First-principles data

ωB97M-V//ωB97X-D3(BJ) predicts that gaseous In(vinyl) (name: vinylindium) has a multiplicity of the electronic ground state of 1.